Computed values

Within LAK on r2SCAN geometries, a Zn atom (bonded to 4 O; to 5 O without the defect; 2.32 Å from the defect) at an O vacancy (charge +2; the missing O was bonded to 1 In, 1 Ga and 2 Zn; nearest metals Zn at 2.1 Å, Zn at 2.3 Å, In at 2.5 Å, Zn at 3.0 Å and Ga at 3.1 Å) in amorphous phase of InGaZnO4 (3 K/ps quench) (remark: such values missed their lab check; a learned potential made the glass; includes a lasting rearrangement of the glass) is found to have a quadrupole coupling C_Q of ⁶⁷Zn of -20.9 MHz.